Computed values

4H-SiC [P63mc], Si on C's site next to Si on C's site, 4H polytype, charge +1, spin 1/2, on the hexagonal site of C and the hexagonal site of C, about Cs symmetry
functional: r2SCAN on HSE06 geometries
N↑ − N↓ summed over all C atoms: 0.30 electrons
N↑ − N↓ summed over all Si atoms: 0.70 electrons

cubic diamond (carbon), Co_C, 0 charge state, S = 1/2, near-C2v symmetry
functional: r2SCAN on HSE06 geometries
N↑ − N↓ summed over all C atoms: 0.49 electrons
N↑ − N↓ summed over all Co atoms: 0.51 electrons